First-principles data

crystal & space group & theory & magnetic moment [μB per atom] \\
\hline
Ag2NiCoF7 & Imma, No. 74 & r2SCAN+U & 0.18 \\